{"formula": "a-HfLaOxNy (Hf:La = 74:26, O:N = 59:41)", "xc": "r2SCAN+rVV10", "remark": "a learned potential made the glass; this method failed its lab check; its conductivities tend to be low", "AF thermal conductivity at room temperature [W m⁻¹ K⁻¹]": 0.753, "thermal diffusivity κ/(ρc) at room temperature [mm²/s]": 0.331}
{"formula": "a-Y0.54Si0.27Ti0.12Hf0.07O1.73", "xc": "r2SCAN+rVV10", "remark": "a learned potential made the glass; this method failed its lab check; its conductivities tend to be low", "AF thermal conductivity at room temperature [W m⁻¹ K⁻¹]": 0.800, "thermal diffusivity κ/(ρc) at room temperature [mm²/s]": 0.348}
{"formula": "a-Ti0.9Ta0.1O2.05", "xc": "r2SCAN+rVV10", "remark": "a learned potential made the glass", "mass density [g/cm^3]": 4.412, "Young modulus [GPa]": 112.141, "average cation coordination number": 5.638, "mean bond length ⟨d⟩ [Å]": 1.943, "ΔE_form [eV per atom]": -3.254}
{"formula": "a-Zr0.95Ti0.05O2", "xc": "r2SCAN+rVV10", "remark": "a learned potential made the glass", "clamped-ion relative permittivity": 4.98, "static permittivity εs": 27.6}
{"formula": "amorphous Si77Mg23 oxynitride with 68% N", "xc": "r2SCAN+rVV10", "remark": "a learned potential made the glass", "harmonic specific heat at 100 K [J/(g K)]": 0.207, "harmonic specific heat at 150 K [J/(g K)]": 0.367, "harmonic specific heat at 200 K [J/(g K)]": 0.511, "harmonic specific heat at 250 K [J/(g K)]": 0.633, "harmonic specific heat at room temperature [J/(g K)]": 0.735, "harmonic specific heat at 400 K [J/(g K)]": 0.885}
{"formula": "a-Ge–Se (20 at.% Ge and 80 at.% Se)", "xc": "r2SCAN with HSE06's shift", "remark": "a learned potential made the glass; this method failed a lab check: Tauc gap, between like materials", "theoretical Tauc band gap [eV]": 1.738}
{"formula": "amorphous Zn58Ga33In9 oxide", "xc": "r²SCAN", "remark": "a learned potential made the glass", "ε(0)": 12.646}
{"formula": "a-Hf0.78Y0.15Zr0.07O1.925", "xc": "r2SCAN+rVV10", "remark": "a learned potential made the glass", "harmonic specific heat at 500 K [J/(g K)]": 0.345, "harmonic specific heat at 600 K [J/(g K)]": 0.356}
{"formula": "a-Sn0.74In0.19Si0.07O1.905", "xc": "r2SCAN+rVV10", "remark": "a learned potential made the glass; this method failed its lab check; its conductivities tend to be low", "AF thermal conductivity at room temperature [W m⁻¹ K⁻¹]": 0.754, "thermal diffusivity κ/(ρc) at room temperature [mm²/s]": 0.313}
{"formula": "amorphous Al61Si25Ti14 oxide", "xc": "r2SCAN+rVV10", "remark": "a learned potential made the glass", "harmonic specific heat at 100 K [J/(g K)]": 0.233, "harmonic specific heat at 150 K [J/(g K)]": 0.397, "harmonic specific heat at 200 K [J/(g K)]": 0.540, "harmonic specific heat at 250 K [J/(g K)]": 0.656, "harmonic specific heat at room temperature [J/(g K)]": 0.750, "harmonic specific heat at 400 K [J/(g K)]": 0.882}
{"formula": "amorphous N52Si48 at 2.686 g/cm³", "xc": "r2SCAN+rVV10", "remark": "a learned potential made the glass", "harmonic specific heat at 500 K [J/(g K)]": 0.958, "harmonic specific heat at 600 K [J/(g K)]": 1.02}
{"formula": "a-B0.49Ge0.39Si0.12O1.755", "xc": "r2SCAN+rVV10", "remark": "a learned potential made the glass", "mass density [g/cm^3]": 2.752, "Young modulus [GPa]": 38.579, "average cation coordination number": 3.527, "mean bond length ⟨d⟩ [Å]": 1.574, "ΔE_form [eV per atom]": -2.222}